Computed values

With LDA, we obtain for hexagonal NbSnS2Se2 (P-6m2) (under 2 GPa) a density of states within about 0.2 eV of the Fermi energy of 0.545 states/eV per atom.
Calculations on BaSrSn2Te4 (P2/m) with GGA-PBEsol yield a mean atomic volume of 35.3 Å^3/atom.
Calculations on Pb3MgSe2Te2 (R3m) with PET-MAD-S 1.6 (machine-learned potential) yield a lowest optical phonon frequency at Γ (imaginary shown as negative) of 34.33 cm-1.
Calculations on tetragonal NbN (I41md) (+2.4% (001) biaxial strain, out-of-plane dimension fixed) with r²SCAN yield a strain energy Es of 31.86 meV atom⁻¹ and a mean in-plane stress σ∥ (positive = tensile) of 18.71 GPa.
With SOGGA, we obtain for rhombohedral Sr3VPO8 (R3m) (under 10 GPa) a lowest optical phonon frequency at Γ (imaginary shown as negative) of 31.28 cm-1.
Calculations on tetragonal Lu3AgGa2 (P4/mmm) with rev-vdW-DF2 (remark: doubtful: it includes the strain energy of another functional's geometry) yield an enthalpy of formation of -0.47 eV per atom.
Calculations on orthorhombic Zn3Se2Te (Imm2) (+3% (001) biaxial strain, out-of-plane dimension fixed) with GGA-PBEsol (remark: doubtful) yield a static relative permittivity of 12.0.
Calculations on rhombohedral ZrSH2 (R3m) with r²SCAN yield an enthalpy of formation of -1.04 eV per atom.
Calculations on rhombohedral Ca2PdSe (R-3m) with mTASK (remark: doubtful) yield a hole conductivity effective mass (directional harmonic mean) of 0.239 m0.
Calculations on rhombohedral AlSe (R-3m) with PET-OMAD-S (machine-learned potential) (remark: doubtful: it includes the strain energy of another functional's geometry) yield an enthalpy of formation of -0.66 eV per atom.
With r²SCAN, we obtain for tetragonal BaCdAl (I4/mmm) (remark: without LO-TO splitting) a highest Γ-point phonon frequency of 222 cm-1.
With SCAN, we obtain for rhombohedral NbV2S3 (R32) a mean atomic volume of 14.1 Å^3/atom.
Calculations on orthorhombic ZrMoN (Pmn21) with GGA-PBEsol yield a calculated energy gap of 0.00 eV.
Calculations on In2Ga2NP2As (Pmm2) with r²SCAN yield an enthalpy of formation of -0.26 eV per atom.
Calculations on cubic Ir2ZnAl (Fm-3m) with GGA-PBEsol yield a density of states within about 0.2 eV of the Fermi energy of 0.255 states/eV per atom, a Fermi velocity averaged over the Fermi surface of 9.389 10⁵ m/s, a polarization-averaged intraband plasma energy of 6.881 eV and an orientation-averaged ρλ product of 10.62 10⁻¹⁶ Ω m².
With HSE12s, we obtain for ZrTa2B (C2/m) a mean atomic volume of 17.1 Å^3/atom.
Calculations on monoclinic In3Al3GaSbAs6 (Cm) with HSE yield a mean atomic volume of 25.9 Å^3/atom.
Calculations on tetragonal LaLuV2O8 (I-4m2) with GGA-PBEsol yield a static relative permittivity of 13.1.
With rVV10, we obtain for trigonal ZnGa2SnO6 (P-3m1) a lowest optical phonon frequency at Γ (imaginary shown as negative) of 50.87 cm-1.
Calculations on NiCoGa2 (P4/mmm) with RPA@PBEsol (remark: doubtful: it includes the strain energy of another functional's geometry) yield an enthalpy of formation of -0.30 eV per atom.
Calculations on tetragonal BeCdSn2P4 (I-4) with PET-OMAD-S (machine-learned potential) yield a single-crystal elastic constant C44 of 44.49 GPa, a Poisson's ratio from the Hill-averaged bulk and shear moduli of 0.290, a longitudinal wave velocity of the polycrystalline aggregate of 5.006 km s⁻¹, a transverse sound velocity vt of the polycrystalline aggregate of 2.725 km s⁻¹ and a Debye temperature from elastic wave velocities of 322.4 K.
Calculations on Na2AlGaS4 (I-42m) with r2SCANh yield a calculated energy gap of 4.26 eV.
With r²SCAN, we obtain for tetragonal In4CN2O (I-42m) a mean atomic volume of 16.0 Å^3/atom.
Calculations on monoclinic In2SSe2 (Cm) with GGA-PBEsol yield a lowest optical phonon frequency at Γ (imaginary shown as negative) of 22.75 cm-1.
With r2SCAN0, we obtain for Al3NPAs (Imm2) (+1% uniaxial strain along [010], other dimensions held) a calculated Eg^dir of 2.123 eV.
Calculations on trigonal CdZn5Se2Te4 (P3m1) with rSCAN yield a calculated energy gap of 1.11 eV.
With HSE, we obtain for hexagonal CrGa2 (P6/mmm) an enthalpy of formation of 0.02 eV per atom.
Calculations on orthorhombic LaYPd2 (Amm2) with HSE yield a density of states within about 0.2 eV of the Fermi energy of 0.538 states/eV per atom and a Fermi velocity averaged over the Fermi surface of 5.343 10⁵ m/s.
Calculations on rhombohedral Pb4SnSTe4 (R-3m) (+2% (10-10) biaxial strain, out-of-plane dimension fixed) with MS-B86bl yield a calculated energy gap of 0.42 eV.
Calculations on rhombohedral Pb5SSe2Te2 (R3m) with r²SCAN (remark: doubtful) yield a hole conductivity effective mass (directional harmonic mean) of 0.141 m0.
With LDA, we obtain for orthorhombic TaVW2 (Imm2) a density of states within about 0.2 eV of the Fermi energy of 0.770 states/eV per atom and a Fermi velocity averaged over the Fermi surface of 4.955 10⁵ m/s.
With SCAN, we obtain for cubic TaRh2Al (Fm-3m) a density of states within about 0.2 eV of the Fermi energy of 0.987 states/eV per atom and a Fermi velocity averaged over the Fermi surface of 2.696 10⁵ m/s.